At the DFT (PBEsol) level, the (100) face of Cs2SnCl2I2 (space group I4/mmm, tetragonal) (11.1 Å film) shows a surface energy of 0.13 J/m2.
At the DFT (r2SCAN) level, Te substituting for Sb in Th3Sb4 (space group I-43d) (1 in 16) (remark: doubtful) shows a substitution energy E_sub of -0.45 eV.
At the DFT (PBEsol) level, the (11-20) face of NaCu4S4 (sodium copper sulfide) (space group P-3m1, trigonal) (5.6 Å film) shows a near-Fermi-level density of states (DOS, window half-width ≈ 0.2 eV) of 0.324 states/eV per atom.
According to DFT (PBEsol), CsClF (space group I4/mmm, tetragonal) has an enthalpy of formation of -1.89 eV per atom.
According to HISS+SOC, the (100) surface of CaRu2C2 (space group I4/mmm) (7.5 Å film) has a calculated electronic band gap of 0.00 eV.
At the MS0 level, the (001) face of Nb5Se4 (niobium selenide) (space group I4/m, tetragonal) (3.4 Å film) (remark: doubtful: it includes the strain energy of another functional's geometry) shows a surface energy of 1.31 J/m2.
At the PET-MAD-S 1.6 (machine-learned potential) level, the Ir-Rh-Al compound IrRh3Al12 (space group Imm2, orthorhombic) shows a compression modulus of 133 GPa.
At the DFT (PBEsol) level, the (001) surface of Cr3Co (space group Cmcm) (8.0 Å film) (remark: doubtful) shows a surface energy of 3.22 J/m2.
According to DFT-LDA, the Nb-Ru-Ga compound Nb3Ru4Ga (space group R-3m, rhombohedral) has a near-Fermi-level density of states (DOS, window half-width ≈ 0.4 eV) of 0.854 states/eV per atom.
According to DFT (r2SCAN), aluminum at the zinc position (next to 3 Au and 9 Zn) in Au-Zn compound AuZn5 (space group P-62m, hexagonal) (3.33% Al) has a near-Fermi-level density of states (DOS, window half-width ≈ 0.4 eV) of 0.216 states/eV per atom.
At the MGGAC level, the Sc-Ta-Ru compound ScTa2Ru (space group Immm, orthorhombic) shows a near-Fermi-level density of states (DOS, window half-width ≈ 0.2 eV) of 0.733 states/eV per atom and a mean carrier speed at the Fermi energy of 3.762 10⁵ m/s.
According to r2SCAN+D3(BJ)-ATM, the (11-20) face of ordered Mg0.25Cd0.75S0.5Se0.5 (space group R3m, rhombohedral) (10.5 Å film) (remark: doubtful: it includes the strain energy of another functional's geometry) has a surface energy of 0.52 J/m2.
At the PBEsol+DMFT level, the (11-20) face of Sr2FeAuO6 (strontium iron gold oxide) (space group R-3, rhombohedral) (5.6 Å film) (remark: not the ground state) shows a largest persistent d-electron local moment in the paramagnet of 2.895 μ_B and a maximum equal-time d-shell moment of 3.165 μ_B.
According to DFT (r2SCAN), Sr2AgGa3Ge4 (strontium silver gallium germanide) (space group C222, orthorhombic) has a c lattice constant of 10.19 Å.
According to EAM (force field), the Cu-Ni-Al compound CuNiAl12 (space group R-3, rhombohedral) has a C44 of 32.68 GPa, a frequency of the highest optical mode at Γ in the computed cell of 310.6 cm⁻¹, a mixing enthalpy with respect to R-3 NiAl6 and R-3 CuAl6 of -0.081 meV/atom, a Hill-averaged Poisson ratio of 0.327, a longitudinal wave velocity of the polycrystalline aggregate of 6.456 km s⁻¹ and a transverse elastic wave velocity in the polycrystal of 3.270 km s⁻¹.
According to hybrid DFT (HSE06), the (101) surface of Pd3Al (space group I4/mcm) (6.7 Å film) has a WF of 4.78 eV.
According to DD-r2SCANH, a neutral indium-site vacancy in ordered In0.25Al0.75P0.75As0.25 (space group Cm, monoclinic) (48-atom cell) has a total magnetic moment per cell of 3 μ_B and a highest spin magnetic moment among all atomic sites of 0.434 μ_B.
At the r2SCAN+SOC level, the (10-10) face of Mg-Au-Bi compound Mg6AuBi2 (space group P-62m, hexagonal) (19.8 Å film) (remark: doubtful: it includes the strain energy of another functional's geometry) shows a surface energy of 0.47 J/m2.
According to r2SCAN+SOC, niobium at the titanium position in titanium trialuminide (space group C2/m, monoclinic) (1 in 9) has a substitution energy E_sub of 0.14 eV.
At the r2SCAN+rVV10 level, a neutral W-on-Mo antisite (site 2 of 3) in WMo3Se2Te6 (space group Cm) (24-atom cell, from the pure elements) shows an energy of formation of 0.55 eV.
At the WC level, the Ti-Mo-Rh compound Ti3Mo2Rh (space group P4/mmm, tetragonal) shows a calculated electronic band gap of 0.00 eV.
At the hybrid DFT (HSE06) level, the Sr-Mg-Ga-Sn compound Sr2Mg2GaSn (space group Pmc21, orthorhombic) (remark: doubtful: it includes the strain energy of another functional's geometry) shows a mixing enthalpy with respect to Pnma SrMgSn and Pnma SrMgGa of 8.796 meV/atom.
At the DFT (PBEsol) level, a neutral selenium-site vacancy in copper selenate (space group C2/c, monoclinic) (36-atom cell) shows a total magnetic moment per cell of 2 μ_B and a highest spin magnetic moment among all atomic sites of 0.599 μ_B.
At the DFT (r2SCAN) level, the Mo-Ni compound Mo7Ni (space group Im-3m, cubic) shows a near-Fermi-level density of states (DOS, window half-width ≈ 0.4 eV) of 0.841 states/eV per atom.